First-principles data

When Au6PdCd [I4/mmm, No. 139] (at 2 GPa) is calculated with DFT-PBEsol (remark: doubtful), the density of states within about 0.2 eV of the Fermi level is 0.304 states/eV per atom.
We ran DFT-HSE06 on Ru2CaSb2 [I4/mmm, No. 139] and found that its density of states within about 0.2 eV of the Fermi level is 0.251 states/eV per atom, its shear modulus (Hill average) is 48.60 GPa, its Young's modulus (Hill average) is 126.5 GPa, its elastic constant C11 is 189.0 GPa, its elastic constant C12 is 75.99 GPa and its elastic constant C13 is 66.55 GPa.
We ran vdW-DF-cx on Nb3Se2 [I4/mmm, No. 139] and found that its density of states within about 0.2 eV of the Fermi level is 0.435 states/eV per atom.
When FeCa2O2F2 [I4/mmm, No. 139] is calculated with r2SCAN-L, the density of states within about 0.2 eV of the Fermi level is 0.314 states/eV per atom, the spin polarisation near the Fermi level is -76.82 % and the largest spin moment on one atom is 2.953 μB.
We ran vdW-DF on AgRh2La2 [P2/m, No. 10] (+2.4% biaxial strain in the (001) plane, other dimensions held) and found that its density of states within about 0.2 eV of the Fermi level is 0.574 states/eV per atom.
When Zn2CuMgSe4 [I-42m, No. 121] (on the lattice of MgAgZn2Se4) is calculated with DFT-HSE06, the density of states within about 0.2 eV of the Fermi level is 0.524 states/eV per atom.
When hcp In is calculated with TM, the density of states within about 0.2 eV of the Fermi level is 0.478 states/eV per atom and the mean Fermi velocity is 14.07 10⁵ m/s.
When PtRu2Nb [P4/mmm, No. 123] (+2.25% shear strain between [100] and [001]) is calculated with WC, the density of states within about 0.2 eV of the Fermi level is 0.774 states/eV per atom, the mean Fermi velocity is 4.587 10⁵ m/s, the energy relative to the unstrained cell is 5.117 meV/atom and the shear stress is 4.974 GPa.
We ran TPSS on InPd3 [Pm-3m, No. 221] (+2% uniaxial strain along [001], other dimensions held) and found that its density of states within about 0.2 eV of the Fermi level is 0.830 states/eV per atom, its mean Fermi velocity is 3.469 10⁵ m/s, its energy relative to the unstrained cell is 3.315 meV/atom and its uniaxial stress, positive in tension is 3.654 GPa.
We ran rSCAN on YNiGe [P4/nmm] and found that its density of states within about 0.2 eV of the Fermi level is 0.838 states/eV per atom.
When Ta2Cu2Si2AsP [P4mm] (on the lattice of Zr2Cu2Si2AsP) is calculated with AM05, the density of states within about 0.2 eV of the Fermi level is 0.409 states/eV per atom.
We ran N12 on CdNi6Ta [P4/mmm, No. 123] and found that its density of states within about 0.2 eV of the Fermi level is 0.790 states/eV per atom.